{"formula": "Si (001) (2×1 phase, H-capped elsewhere)", "case": "gain peak (mostly the symmetric C-H stretch of CH3 bonded to Ge) in the infrared difference spectrum (after less before, reacting groups only, field normal to the surface, 20 cm-1 line width) of the step SiH3CH3(g) → SiH3* + CH3* (at the two atoms of one dimer (bare Ge and bare Ge)), in-plane cell area of 2.4 nm²", "xc": "r²SCAN+rVV10", "remark": "not checked against measurements; the product may have lower forms", "infrared intensity gained (per cell, as that of one line of the same height) [km/mol]": 3.2}